Calculated properties

formula & space group & method & remark & E_f [eV/atom] \\
\hline
TiMnRhSn & F-43m & optB88-vdW & - & -0.45 \\
Pd2InF8 & C2/m & rVV10 & - & -1.74 \\
Mn2As & P4/nmm & DFT-LDA & doubtful: it includes the strain energy of another functional's geometry & 0.27 \\
CaPd3Ge & P4mm & DFT (r2SCAN) & - & -0.70 \\